First-principles data

LC-ωPBE-D3(BJ)/SMD//B3LYP-D4 run on Si–N bond cleavage by aqueous H2PO4⁻ in the silicon nitride cluster model Si(NH2)F2-N(SiH3)2, 3 extra explicit H2O, [etchant] = 1 M, associative pathway (remark: this method missed its lab check) finished: Gibbs energy of the fourth intermediate relative to the separated reactants (adduct, 25 °C) = -42.5 kJ/mol, Gibbs energy of the fifth transition state relative to the separated reactants (H transfer, 25 °C) = -28.7 kJ/mol, Gibbs energy of the fifth intermediate relative to the separated reactants (adduct, 25 °C) = -44.8 kJ/mol, Gibbs energy of the sixth transition state relative to the separated reactants (Si-N breaks, 25 °C) = -18.6 kJ/mol, Gibbs energy of the product complex relative to the separated reactants (25 °C) = -60.7 kJ/mol
r²SCAN-D4/SMD//B3LYP-D4 run on the aqueous cleavage of the Si-N bond of SiF3-NHSiF3 (a cluster model of silicon nitride) by water (helped by H3PO4), 3 further explicit waters, etchant at 1 mol/L, associative path (remark: this method missed its lab check) finished: Gibbs energy of the fourth intermediate relative to the separated reactants (adduct, 25 °C) = -18.7 kJ/mol, Gibbs energy of the fifth transition state relative to the separated reactants (Si-O breaks and H transfer, 25 °C) = 18.5 kJ/mol, Gibbs energy of the fifth intermediate relative to the separated reactants (adduct, 25 °C) = 0.0 kJ/mol, Gibbs energy of the sixth transition state relative to the separated reactants (Si-N breaks, 25 °C) = 2.0 kJ/mol, Gibbs energy of the product complex relative to the separated reactants (25 °C) = -32.7 kJ/mol
ωB97M-V/C-PCM//B3LYP-D4 run on the aqueous cleavage of the Si-Si bond of SiF3-SiF3 (a cluster model of silicon) by F⁻, 3 further explicit waters, etchant at 1 mol/L, associative path (remark: this method missed its lab check) finished: Gibbs energy of the fourth intermediate relative to the separated reactants (with the bond broken and a new group on the center, 25 °C) = -41.1 kJ/mol, Gibbs energy of the product complex relative to the separated reactants (25 °C) = -177.6 kJ/mol
ωB97M-V/C-PCM//B3LYP-D4 run on the aqueous cleavage of the Si-N bond of Si(NH2)3-NHSiH3 (a cluster model of silicon nitride) by HF with H3PO4, 3 further explicit waters, etchant at 1 mol/L, its parts already together, associative path (remark: this method missed its lab check) finished: Gibbs energy of the fourth intermediate relative to the separated reactants (adduct, 25 °C) = -95.5 kJ/mol, Gibbs energy of the fifth transition state relative to the separated reactants (Si-N breaks, 25 °C) = -54.8 kJ/mol
PBE0-D3(BJ)/SMD//B3LYP-D4 run on Si-H bond scission in SiF3-H by HF2⁻ with NH4⁺ in water, reactants plus 3 explicit H2O, preformed etchant complex conc. 1 M, associative mechanism (remark: this method missed its lab check) finished: Gibbs energy of the fourth intermediate relative to the separated reactants (adduct, 25 °C) = -1.9 kJ/mol, Gibbs energy of the fifth transition state relative to the separated reactants (Si-H breaks and H transfer, 25 °C) = 7.3 kJ/mol, Gibbs energy of the product complex relative to the separated reactants (25 °C) = -105.5 kJ/mol
LC-ωPBE-D3(BJ)/SMD//B3LYP-D4 run on wet chemical oxidation of the Ge-Sn bond in GeSn (cluster model GeF3-SnH3) by HO2⁻ in water, stepwise oxidative pathway, 1 M etchant, 3 added explicit waters (remark: this method missed its lab check) finished: Gibbs energy of the fourth intermediate relative to the separated reactants (with the bond broken and nothing in its place, 25 °C) = -25.1 kJ/mol, Gibbs energy of the fifth transition state relative to the separated reactants (Ge-O forms, O-O breaks and H transfer, 25 °C) = 70.6 kJ/mol, Gibbs energy of the product complex relative to the separated reactants (25 °C) = -420.9 kJ/mol